Calculated properties

rock-salt RbI (Fm-3m, #225)
functional: PBEsol
m_e*: 0.31 m_0
measured: electron mass 0.72 m_e (polaron mass, cyclotron resonance)

TaTiRu3Co3 (P4mm, #99), -3% biaxial strain in the (001) plane, other dimensions held
functional: SCAN
D(E) averaged from about 0.2 eV below to about 0.2 eV above E_F: 1.009 states/eV per atom

Sc5YN6 (C2/m, #12), +2% uniaxial strain along [100]
functional: PBEsol
average volume per atom: 11.8 Å³/atom

PbBi2ZrO6 (R32, #155)
functional: PBEsol
density: 8.280 g/cm³
mean nearest-neighbour distance: 2.146 Å
a-axis lattice constant: 6.131 Å
cell parameter along the c axis: 15.01 Å
mean bond length between the Bi site and its 6 nearest neighbours: 2.353 Å

Cd3S2Se (P-3m1, #164)
functional: PBEsol
average volume per atom: 20.6 Å³/atom

Zr2WMoS8 (P3m1), at 2 GPa
functional: GFN1-xTB (tight binding)
remark: doubtful: it relaxed to a cell whose proportions differ from the given one's by over 8%
theoretical E_gap: 0.08 eV

MnFePtNi (Pmmm, #47)
functional: PBE
average volume per atom: 13.1 Å³/atom

B4N3P (P-6m2, #187)
functional: rev-vdW-DF2
average volume per atom: 10.7 Å³/atom